{"formula": "MnRu3Ga4", "sg": "P4/mmm, #123", "case": "on the lattice of MnFe3Ga4", "xc": "DFT-PBEsol", "C13 [GPa]": 275.5, "C33 [GPa]": 431.7, "C44 [GPa]": 178.0, "max. atomic spin moment m_s [μB]": 2.004, "ν_H": 0.319, "longitudinal wave speed c_L in a polycrystal [km s⁻¹]": 6.735}
{"formula": "Cs2Rb2Mg4Sb3As", "sg": "I4mm, #107", "xc": "DFT-PBEsol", "C13 [GPa]": 12.07, "C33 [GPa]": 25.89, "C44 [GPa]": 8.52, "ν_H": 0.238, "longitudinal wave speed c_L in a polycrystal [km s⁻¹]": 3.047, "v_t (polycrystal) [km s⁻¹]": 1.788}
{"formula": "ZrPd", "sg": "P4/nmm, #129", "xc": "DFT-HSE06", "C13 [GPa]": 98.99, "C33 [GPa]": 199.0, "C44 [GPa]": 64.08, "ν_H": 0.322, "longitudinal wave speed c_L in a polycrystal [km s⁻¹]": 4.805, "v_t (polycrystal) [km s⁻¹]": 2.462}
{"formula": "K5AgO2Se", "sg": "P4/mmm, #123", "case": "on the lattice of K5AgO2Po", "xc": "HISS", "C13 [GPa]": 11.72, "C33 [GPa]": 43.03, "C44 [GPa]": 8.54, "ν_H": 0.259, "longitudinal wave speed c_L in a polycrystal [km s⁻¹]": 3.621, "v_t (polycrystal) [km s⁻¹]": 2.065}
{"formula": "SrPbMgH6", "sg": "P3m1, #156", "xc": "DFT-PBEsol", "C13 [GPa]": 22.12, "C33 [GPa]": 76.42, "C44 [GPa]": 31.23, "ν_H": 0.190, "longitudinal wave speed c_L in a polycrystal [km s⁻¹]": 3.912, "v_t (polycrystal) [km s⁻¹]": 2.420}
{"formula": "Y3CoAg2", "sg": "P4/mmm", "xc": "DFT-r2SCAN", "C13 [GPa]": 54.49, "C33 [GPa]": 113.2, "C44 [GPa]": 36.66, "max. atomic spin moment m_s [μB]": 1.532, "ν_H": 0.294, "longitudinal wave speed c_L in a polycrystal [km s⁻¹]": 4.211}
{"formula": "Mg2LuSbO6", "sg": "R3, #146", "xc": "DFT-PBEsol", "C13 [GPa]": 93.02, "C33 [GPa]": 240.3, "C44 [GPa]": 90.72, "ν_H": 0.268, "longitudinal wave speed c_L in a polycrystal [km s⁻¹]": 6.472, "v_t (polycrystal) [km s⁻¹]": 3.644}
{"formula": "NaRuS2", "sg": "P-3m1", "xc": "DFT-r2SCAN", "C13 [GPa]": 39.17, "C33 [GPa]": 106.3, "C44 [GPa]": 33.29, "ν_H": 0.301, "longitudinal wave speed c_L in a polycrystal [km s⁻¹]": 5.236, "v_t (polycrystal) [km s⁻¹]": 2.792}
{"formula": "RbLaSe2", "sg": "R-3m, #166", "case": "on the lattice of RbLaS2", "xc": "DFT-PBEsol", "C13 [GPa]": 43.43, "C33 [GPa]": 76.12, "C44 [GPa]": 34.95, "ν_H": 0.307, "longitudinal wave speed c_L in a polycrystal [km s⁻¹]": 4.068, "v_t (polycrystal) [km s⁻¹]": 2.146}
{"formula": "γ-MoC", "sg": "P-6m2", "xc": "DFT-r2SCAN", "C13 [GPa]": 165.7, "C33 [GPa]": 889.3, "C44 [GPa]": 262.0, "ν_H": 0.220, "longitudinal wave speed c_L in a polycrystal [km s⁻¹]": 8.973, "v_t (polycrystal) [km s⁻¹]": 5.374, "measured": "MoC (hexagonal): Poisson's ratio 0.204"}
{"formula": "Co4Al3Si", "sg": "P4/mmm, #123", "xc": "DFT (LDA)", "C13 [GPa]": 192.4, "C33 [GPa]": 241.8, "C44 [GPa]": 150.8, "max. atomic spin moment m_s [μB]": 0.293, "ν_H": 0.315, "longitudinal wave speed c_L in a polycrystal [km s⁻¹]": 7.113}
{"formula": "GaBN2", "sg": "P3m1, #156", "xc": "DFT-PBEsol", "C13 [GPa]": 108.3, "C33 [GPa]": 688.4, "C44 [GPa]": 127.3, "ν_H": 0.263, "Vickers hardness H_V from an empirical formula [GPa]": 20.90, "longitudinal wave speed c_L in a polycrystal [km s⁻¹]": 9.038}
{"formula": "Ba2CdO3", "sg": "I4/mmm, #139", "xc": "DFT-PBEsol", "C13 [GPa]": 41.42, "C33 [GPa]": 99.09, "C44 [GPa]": 24.81, "ν_H": 0.300, "longitudinal wave speed c_L in a polycrystal [km s⁻¹]": 3.999, "v_t (polycrystal) [km s⁻¹]": 2.138}
{"formula": "USnS", "sg": "P4/nmm, #129", "xc": "DFT-PBEsol", "C13 [GPa]": 22.40, "C33 [GPa]": 175.8, "C44 [GPa]": 52.77, "max. atomic spin moment m_s [μB]": 1.861, "ν_H": 0.242, "longitudinal wave speed c_L in a polycrystal [km s⁻¹]": 4.094}
{"formula": "UAsSe", "sg": "P4/nmm, #129", "xc": "DFT-r2SCAN", "C13 [GPa]": 46.72, "C33 [GPa]": 127.0, "C44 [GPa]": 49.91, "max. atomic spin moment m_s [μB]": 2.424, "ν_H": 0.247, "longitudinal wave speed c_L in a polycrystal [km s⁻¹]": 3.970, "measured": "ordered moment 1.36 μB (for U, neutron diffraction)"}
{"formula": "RbPb2F5", "sg": "I4/mmm", "xc": "r2SCAN+rVV10", "C13 [GPa]": 12.34, "C33 [GPa]": 43.74, "C44 [GPa]": 14.74, "ν_H": 0.269, "longitudinal wave speed c_L in a polycrystal [km s⁻¹]": 3.064, "v_t (polycrystal) [km s⁻¹]": 1.723}
{"formula": "Fe2PtNiN", "sg": "P4/mmm, #123", "xc": "rVV10", "C13 [GPa]": 143.7, "C33 [GPa]": 348.5, "C44 [GPa]": 76.28, "max. atomic spin moment m_s [μB]": 2.511, "magnetocrystalline anisotropy K per atom (K > 0 for an easy axis) [meV/atom]": 0.274, "volumetric magnetocrystalline anisotropy K_mc (positive for easy axis, negative for easy plane) [MJ/m³]": 3.783}
{"formula": "AlGeS3", "sg": "P-31m, #162", "xc": "r2SCAN+D3(BJ)", "C13 [GPa]": 7.02, "C33 [GPa]": 35.49, "C44 [GPa]": 3.85, "ν_H": 0.277}
{"formula": "RuI3", "sg": "P-31m", "xc": "r2SCAN+rVV10", "C13 [GPa]": 4.83, "C33 [GPa]": 21.09, "C44 [GPa]": 3.87, "max. atomic spin moment m_s [μB]": 0.630, "ν_H": 0.268}
{"formula": "NaIn3As2S2", "sg": "P-4m2, #115", "xc": "DFT-PBEsol", "C13 [GPa]": 34.07, "C33 [GPa]": 58.28, "C44 [GPa]": 13.92, "ν_H": 0.343, "longitudinal wave speed c_L in a polycrystal [km s⁻¹]": 3.836, "v_t (polycrystal) [km s⁻¹]": 1.875}
{"formula": "Sn4TeS7", "sg": "P3m1, #156", "xc": "DFT (LDA)", "C13 [GPa]": 19.05, "C33 [GPa]": 29.05, "C44 [GPa]": 12.23, "ν_H": 0.246}
{"formula": "LiCdBN2", "sg": "I-4m2", "xc": "DFT (LDA)", "C13 [GPa]": 81.74, "C33 [GPa]": 165.2, "C44 [GPa]": 7.50, "ν_H": 0.411, "longitudinal wave speed c_L in a polycrystal [km s⁻¹]": 5.603, "v_t (polycrystal) [km s⁻¹]": 2.178}
{"formula": "AuCu2Mg", "sg": "I-4m2, #119", "xc": "DFT-PBEsol", "C13 [GPa]": 109.0, "C33 [GPa]": 157.8, "C44 [GPa]": 63.72, "ν_H": 0.360}
{"formula": "AgCuIn2S4", "sg": "I-42m, #121", "xc": "N12", "C13 [GPa]": 55.74, "C33 [GPa]": 81.76, "C44 [GPa]": 31.97, "median energy of optical transitions [eV]": 4.511, "ν_H": 0.343, "longitudinal wave speed c_L in a polycrystal [km s⁻¹]": 4.431}
{"formula": "delafossite AgScO2", "sg": "R-3m, #166", "xc": "DFT-HSE06", "C13 [GPa]": 78.23, "C33 [GPa]": 347.8, "C44 [GPa]": 12.85, "ν_H": 0.358}
{"formula": "Mn2FeIr2CoGa2", "sg": "P-4m2, #115", "xc": "DFT-PBEsol", "C13 [GPa]": 207.7, "C33 [GPa]": 282.0, "C44 [GPa]": 144.7, "max. atomic spin moment m_s [μB]": 2.861, "ν_H": 0.339, "longitudinal wave speed c_L in a polycrystal [km s⁻¹]": 5.249}
{"formula": "Mg3Cd2BeSe6", "sg": "P3m1, #156", "xc": "DFT-PBEsol", "C13 [GPa]": 38.79, "C33 [GPa]": 92.56, "C44 [GPa]": 13.15, "ν_H": 0.370, "longitudinal wave speed c_L in a polycrystal [km s⁻¹]": 4.094, "v_t (polycrystal) [km s⁻¹]": 1.859}
{"formula": "YScCO", "sg": "R-3m, #166", "xc": "DFT-r2SCAN", "C13 [GPa]": 93.74, "C33 [GPa]": 248.3, "C44 [GPa]": 65.14, "ν_H": 0.276, "longitudinal wave speed c_L in a polycrystal [km s⁻¹]": 7.437, "v_t (polycrystal) [km s⁻¹]": 4.136}
{"formula": "Li2MgCdN2", "sg": "R3m, #160", "xc": "DFT-PBEsol", "C13 [GPa]": 79.85, "C33 [GPa]": 147.1, "C44 [GPa]": 80.00, "ν_H": 0.260, "longitudinal wave speed c_L in a polycrystal [km s⁻¹]": 6.313, "v_t (polycrystal) [km s⁻¹]": 3.595}
{"formula": "RaSnH6", "sg": "R-3, #148", "xc": "DFT-PBEsol", "C13 [GPa]": 2.44, "C33 [GPa]": 126.5, "C44 [GPa]": 6.37, "ν_H": 0.269, "longitudinal wave speed c_L in a polycrystal [km s⁻¹]": 3.087, "v_t (polycrystal) [km s⁻¹]": 1.735}
{"formula": "Ta2Re", "sg": "I4/mmm, #139", "xc": "DFT-PBEsol", "C13 [GPa]": 179.6, "C33 [GPa]": 410.6, "C44 [GPa]": 134.8, "ν_H": 0.288, "longitudinal wave speed c_L in a polycrystal [km s⁻¹]": 4.907, "v_t (polycrystal) [km s⁻¹]": 2.677}
{"formula": "FeSn5", "sg": "I4/mcm, #140", "xc": "DFT-r2SCAN", "C13 [GPa]": 48.30, "C33 [GPa]": 96.14, "C44 [GPa]": 11.83, "max. atomic spin moment m_s [μB]": 2.901, "ν_H": 0.371, "longitudinal wave speed c_L in a polycrystal [km s⁻¹]": 3.266}